Simulation summary

At the hybrid DFT (HSE06) level, O interstitial in an amorphous Ga-Zn mixed oxide (Ga:Zn = 1:5 by moles of metal) (site where the 0 charge state forms a peroxide anion, one O coordinated to three Zn at 2.02, 2.03 and 2.10 Å, the other to two Zn at 1.96 and 2.16 Å) (remark: a learned potential made the glass; not checked against measurements, and a related check on crystals missed; a single hole may be bound too weakly; one site in one model; a lower form exists; includes a lasting rearrangement of the glass) shows a correlation energy U of -0.81 eV.

At the HISS level, an As vacancy near the interface of pseudomorphic In0.5Ga0.5As on InP(001) (0.8 Å into the In0.5Ga0.5As from interface 1, at a site bonded to 1 Ga + 3 In) (remark: one site in one model; not converged with the cell's size; the same calculation in HSE06 missed its lab check) shows a defect effective U parameter centered on charge state -1 of 0.48 eV and a defect effective U parameter centered on charge state -2 of 0.09 eV.

According to DFT (r2SCAN), interstitial O near the interface of amorphous HfO2 on amorphous InGaZn4O7 (0.3 Å into the amorphous HfO2 from interface 2, bonded to 1 O at charge +2, bonded to 1 Hf + 1 In + 1 Zn at charge -2) (remark: one site in one model; includes a wider rearrangement of the stack; the defect moves or rebonds away from this site; not converged with the cell's size; its depth differs with its charge; the same calculation in HSE06 missed its lab check) has a defect effective U parameter centered on charge state 0 of 0.45 eV.

According to HISS, a Ge vacancy defect near the (001) Ge/Al2O3 interface (4-fold Ge-coordinated site in Ge, 7.6 Å away from interface 1, where the upper Ge(001) face meets Al2O3) (remark: one site in one model; a nearby site is lower; a lower state of another sort isn't counted; not converged with the cell's size; the same calculation in HSE06 missed its lab check) has a defect effective U parameter centered on charge state -2 of 0.43 eV.

According to hybrid DFT (HSE06), La substituting for Si close to the interface of SiO2 with the polar 4H-SiC surfaces (site bound to 4 C in 4H-SiC, 0.9 Å from interface 2, where its (000-1) carbon face meets SiO2) (remark: one site in one model; includes a wider rearrangement of the stack; not converged with the cell's size; its depth differs with its charge) has a defect effective U parameter centered on charge state -2 of -2.37 eV.

At the DFT (r2SCAN) level, a single O vacancy near where noncrystalline Al2O3 meets the (11-20) face of ZnO (ZnO side of interface 1, d = 0.5 Å, NN = 1 Al + 3 Zn) (remark: one site in one model; the same calculation in HSE06 missed its lab check) shows a defect effective U parameter centered on charge state +1 of -0.42 eV.

According to hybrid DFT (HSE06), H interstitial (H_i) near the interface, o-HfO2(100) on a-SiO2 (4.0 Å from interface 2 on the orthorhombic HfO2 side, q = +1: bonded to 1 O, q = -2: bonded to 3 Hf) (remark: one site in one model; the H stays a proton, with its electrons on the stack's own atoms; its depth differs with its charge; this method missed its lab check) has a defect effective U parameter centered on charge state -1 of 3.83 eV.

At the TASK level, H_i near the SiO2/Al0.25Ga0.75N interfaces (polar faces of Al0.25Ga0.75N) (3.4 Å into the Al0.25Ga0.75N from interface 1, the metal face, (0001), of Al0.25Ga0.75N against SiO2, bonded to 1 N at charge +1, bonded to 2 Al + 1 Ga at charge -1) (remark: one site in one model; the H stays a proton, with its electrons on the stack's own atoms; its depth differs with its charge; the same calculation in HSE06 missed its lab check) shows a defect effective U parameter centered on charge state 0 of -1.76 eV.

According to HISS, a Ga vacancy near the interface of Al2O3 on In0.5Ga0.5As(110) (9.1 Å into the In0.5Ga0.5As from interface 2, the lower (110) face of In0.5Ga0.5As against Al2O3, at a site bonded to 4 As) (remark: one site in one model; the defect moves or rebonds away from this site; the same calculation in HSE06 missed its lab check) has a defect effective U parameter centered on charge state +2 of -0.65 eV, a defect effective U parameter centered on charge state +1 of 1.40 eV, a defect effective U parameter centered on charge state 0 of -0.34 eV and a defect effective U parameter centered on charge state -1 of -0.33 eV.

According to HISS, a vacancy on the Ga site near the interface of SiO2 and GaN (1-100) (d = 6.3 Å from interface 1 into GaN, NN: 4 N) (remark: one site in one model; the defect moves or rebonds away from this site; a broken-symmetry spin state; the same calculation in HSE06 missed its lab check) has a defect effective U parameter centered on charge state +2 of -0.82 eV and a defect effective U parameter centered on charge state +1 of 0.90 eV.

According to TASK, Ga_As near the interface of pseudomorphic Al0.25Ga0.75As on GaAs(001) (d = 0.9 Å from interface 1 into GaAs, NN: 4 Ga) (remark: one site in one model; not converged with the cell's size; the same calculation in HSE06 missed its lab check) has a defect effective U parameter centered on charge state +1 of 0.31 eV, a defect effective U parameter centered on charge state 0 of 0.37 eV and a defect effective U parameter centered on charge state -1 of 0.44 eV.

According to TASK, N on O's site near the interface of amorphous SiO2 on amorphous InGaZnO4 (0.8 Å into the amorphous InGaZnO4 from interface 1, at a site bonded to 1 Ga + 1 In + 1 Si) (remark: one site in one model; includes a wider rearrangement of the stack; the same calculation in HSE06 missed its lab check) has a defect effective U parameter centered on charge state 0 of 0.81 eV.